DFT results

Q: What does HSE06 hybrid DFT give for a Mg_{Al} center in AlN (charge 0, spin 1/2, about C3v symmetry, nucleus: Al with 4 N at 1.84 to 1.91 Å, 3.78 Å from the atom with the most spin, mean of 6 alike) (remark: the isotropic part lacks core polarization)?
A: The smallest-magnitude principal value of the ²⁷Al hyperfine tensor is -1.02 MHz, the principal ²⁷Al hyperfine coupling of second-largest magnitude is -1.84 MHz and the largest-magnitude principal value of the ²⁷Al hyperfine tensor is -1.89 MHz.

Task: estimate the HSE06 hybrid DFT result for a vacancy of Al in α-Al2O3 (R-3c) (charge 0, spin 3/2, about C3 symmetry, nucleus: Al with 6 O at 1.76 to 2.08 Å, 1.94 Å from the atom with the most spin, mean of 3 alike) (remark: the ground state is unsure; the isotropic part lacks core polarization).
Answer: smallest-magnitude principal value of the ²⁷Al hyperfine tensor -4.54 MHz, principal ²⁷Al hyperfine coupling of second-largest magnitude -5.78 MHz and largest-magnitude principal value of the ²⁷Al hyperfine tensor -6.00 MHz